Calculated properties

## (001) LiAlO2 surface (space group No. 92), 9.4 Å slab
HSE06@PBE results
ionisation energy: 7.67 eV

## wurtzite ZnS, P_S center, 1 of 18 replaced
PBE results
remark: doubtful: the moment doesn't fit the electron count, so bands are partly filled on this k-mesh
M_tot per cell: 0.794 Bohr magnetons
maximum local spin moment: 0.142 Bohr magnetons